Simulation summary

With r2SCAN+rVV10, we obtain for the reaction Hf-O + NH3 → Hf-NH2 + H-O of one molecule with one Hf-O bond in amorphous HfAl2O5 (at one 2.12 Å bond picked as typical, with the attacked Hf bonded to 6 O, and the leaving O to 2 Al and 1 Hf at angles of 117° and 132° to the bond) (remark: a learned potential made the glass; other bonds change too) a zero-point energy correction to the pre-reaction complex energy (relative to the free gas and the empty glass) of 0.20 eV.
With r2SCAN+rVV10//rev-vdW-DF2, we obtain for cyclo[C(CH3)CH2CH2CH2CH2]* → cyclo[C(CH3)CH2CH2CH2CH]* + H* on Rh(100) (remark: the same calculation in rev-vdW-DF2 missed its lab check) a reaction barrier measured from the adsorbed reactant of 0.09 eV.
Calculations on a Pt atom occupying a Hf lattice site in HZO (HfZrO4) in Pc, monoclinic (polar orthorhombic phase, Hf and Zr in alternate (001) planes, charge -1, spin 1/2, about C1 symmetry, nucleus: Hf with 7 O at 2.06 to 2.25 Å, 3.57 Å from the atom with the most spin) with PBEsol on HSE06 geometries yield a Voronoi spin population of the atom of 0.001 electrons.
Calculations on diffusion of the Ti self-interstitial along the (101) twin boundary in C54 TiSi2 (with a the shortest axis and c the longest) with DFT-PBEsol (remark: not checked against measurements; a path might leave an antisite behind; may depend on the cell's width) yield a migration barrier in the easiest direction minus the bulk's, plus the segregation energy of 0.15 eV.
Calculations on the band of the umbrella of CH3 bonded to Si (one mode per cell) at the reacting site after the step SiH3CH3(g) → SiH3* + CH3* (at the two atoms of one dimer (bare Si and bare Ge)) on Si(001)-(2×1) slab with the remaining surface sites passivated by hydrogen (2.4 nm² cell) with r2SCAN+rVV10 (remark: the product may have lower forms) yield a vibrational frequency in the harmonic approximation of 1251 cm⁻¹ and a harmonic wavenumber after deuteration (H → D) of 977 cm⁻¹.
With DFT (LDA), we obtain for Sb-substituted GaN in the layered hexagonal phase, kept flat, with Sb at 16.7% cation-site occupancy (stress-free, one quasi-random Ga40Sb8N48 cell) (remark: not checked against measurements) a relative energy with respect to the wurtzite phase of 389.2 meV per formula unit.
With rev-vdW-DF2, we obtain for Ti(CH2) adsorbed on Si/Ti-terminated Ti5Si3(0001) (remark: this method missed its lab check; the program warned about an electronic state) an energy of formation from Ti(s), CH4(g) and H2(g) of 0.23 eV.
With r2SCAN with HSE06 band edges, we obtain for a P atom occupying an O lattice site in rhombohedral indium gallium zinc oxide (ZnInGaO4) in R3m, rhombohedral (on the 3a site with 3 Ga neighbours at a mean 1.91 Å, in the growth that favours it most, with chemical potentials relative to the elements of -1.35 eV for P and -3.07 eV for O) (remark: a lower state may be missing; an unsure finite-size correction; not checked against measurements) a formation energy at the VBM for charge state +6 of -7.58 eV, a formation energy at the VBM for charge state +5 of -7.10 eV and an E_form (E_F at midgap) of 0.47 eV.
With RPBE, we obtain for a germanium dangling bond with two Si back-bonds and one Ge back-bond near the SiO2/Si0.5Ge0.5(001) interface, Si0.5Ge0.5 relaxed (0.5 Å into the Si0.5Ge0.5 from interface 2, total charge 0, reaction: Ge• + HCl → Ge-Cl + H) (remark: one path at one site in one model; the released atom ends up bonded, not free; not checked against measurements) an energy of the reaction-path starting point relative to the neutral dangling bond and HCl at infinite separation of 1.39 eV and an E_FS relative to neutral DB + HCl(g) of 0.66 eV.
Calculations on a bilayer of α-In2Se3-type In2S3 (fourfold side up) on α-In2Se3-type In2S3 (fourfold side down) sliding from AbBcA BaCcB to AbBcA CbAaC stacking (at -4% biaxial strain, sites lettered from the bottom, anions in capitals) with rev-vdW-DF2 (remark: not checked against measurements; a layer's own planes slip at some shifts, so it may keep its form only by symmetry) yield a formation energy of a shear domain wall within the FK model of 0.644 eV/nm, a tensile domain wall energy (Frenkel-Kontorova model) of 1.225 eV/nm and a domain wall (DW) width (tensile type, Frenkel-Kontorova estimate) of 7.09 nm.
With RPBE//r2SCAN+rVV10, we obtain for the reaction Ga* + 3 F* + 3 CH3OH(g) → Ga vacancy + Ga(OCH3)3(g) + 3 HF(g) at a top Ga atom (originally bonded to 6 F) on GaF3 (01-12) facet at its site of sixfold coordination (2.01 nm² cell) (remark: r2SCAN+rVV10 missed its lab check on which materials etch) a net reaction energy per atom removed of 3.04 eV.
With optB88-vdW//rev-vdW-DF2, we obtain for the loss of one CH3CH(CH2)CH3 ligand from Al(CH3CH(CH2)CH3)2(Me-amd)* to give Al(CH3CH(CH2)CH3)(Me-amd)* + CH3CH(CH2)CH3* on RuAl(110) (Al/Ru-terminated) (Me-amd: N,N'-dimethylacetamidinate) (remark: the same calculation in rev-vdW-DF2 missed its lab check) a reaction barrier measured from the adsorbed reactant of 0.49 eV and a transition-state energy relative to the gas-phase reactant of -2.10 eV.